1. hydroxylated wurtzite ZnO(10-10), with 3.0 terminal OH, 3.0 bridging OH and 3.0 H2O per nm², surface O atom (bonded to 3 Zn, and to Al of the adsorbate; 1.5 Å below the adsorbate-free surface's top heavy atom) beside the adsorbed product of the step O-H* + AlCl3 → O-AlCl2* + HCl, coverage 0.75 per nm²: r2SCAN ΔSCF on r2SCAN+rVV10 geometries (remark: its lab check passed, but had no case like this; the product may have lower forms) binding energy E_b of the oxygen 1s level with respect to the vacuum level of the surface without adsorbates (calibrated to one measured line) 535.95 eV, O 1s binding energy shift relative to the substrate peak 0.99 eV, ΔBE_initial(O 1s) vs. substrate peak 0.58 eV, core-hole screening contribution to the O 1s BE shift relative to the substrate signal 0.41 eV
2. HfO2(-111) (monoclinic, hydroxylated, 2.3 terminal OH nm⁻² + 2.3 bridging OH nm⁻²), O atom (bonded to C, and to Hf of the surface; one of 3 alike) of intact adsorbed dicobalt hexacarbonyl tert-butylacetylene, surface concentration Γ = 0.76 nm⁻²: PBEsol ΔSCF on r2SCAN+rVV10 geometries (remark: its lab check passed, but had no case like this; less sure, as electrons probably drifted into a level that the hole pulls down) binding energy E_b of the oxygen 1s level with respect to the vacuum level of the surface without adsorbates (calibrated to one measured line) 539.31 eV, O 1s binding energy shift relative to the substrate peak 3.97 eV